First-principles data

Calculations on Cu4Hg2Si2Te3S5 (Pm) with r²SCAN yield an energy of mixing from Cu2HgSiS4 and Cu2HgSiTe4 in the Pmn21 structure of 49.86 meV/atom.